Within PET-OMAD-S (machine-learned potential), InBP2 (space group P-4m2) (remark: without LO-TO splitting) is found to have a top zone-centre optical mode of 630 1/cm.

Within r²SCAN+rVV10, TiCrN2 (space group P4/mmm) (under biaxial strain of +1.2% in the (110) plane) is found to have a magnetization M of 0.64 μB per atom.

AlScTa2O8 (space group P2) was studied in GGA-PBEsol, where its a equals 4.655 Å, its cell length b equals 5.585 Å, its cell parameter along the c axis equals 4.998 Å, its mass density equals 7.179 g/cm^3, its avg. NN distance r_NN equals 1.929 Å and its β (conventional cell) equals 90.06 degrees.

Within GGA-PBEsol, CoPtAl (space group F-43m) is found to have a D(E) averaged from about 0.2 eV below to about 0.2 eV above E_F of 1.301 states/eV per atom, an avg. Fermi velocity v_F of 2.224 10⁵ m/s, a DOS spin polarization near E_F of -70.30 %, a highest spin moment of any atom of 1.658 μ_B, an orientationally averaged unscreened plasma frequency of 5.108 eV and a direction-averaged ρλ of 9.674 10⁻¹⁶ Ω m².

Within GGA-PBE, MoVC (space group P3m1) is found to have an E_f of -0.35 eV/atom.

Within DFT-LDA, a freestanding sheet of CdPbO2 is found to have a lowest optical-branch frequency at the BZ center (negative for an imaginary mode) of 107.0 1/cm.

Within DFT-LDA, a freestanding sheet of Sb2SSeTe (remark: doubtful) is found to have an ionization potential of 5.13 eV.

Within PBE+U, HoB2 (space group P6/mmm) (under biaxial strain of -2% in the (0001) plane) (remark: doubtful) is found to have a D(E) averaged from about 0.2 eV below to about 0.2 eV above E_F of 0.360 states/eV per atom and a DOS spin polarization near E_F of -8.18 %.